Task: estimate the PBEsol ΔSCF on r2SCAN+rVV10 geometries result for a surface Zn atom (bonded to O and 2 F, and to 2 F of the adsorbate; 2.7 Å below the adsorbate-free surface's top heavy atom) beside reacted F2 (split into 2 × F (on Zn)) on fluorinated wurtzite ZnO(10-10), with 11.9 F per nm² (coverage 0.75 per nm²) (remark: its lab check passed, but had no case like this; the surface is metastable, as it has a lower form; other products may be lower).
Answer: core-level Zn 2p3/2 binding-energy shift (relative to the substrate's own line) 0.92 eV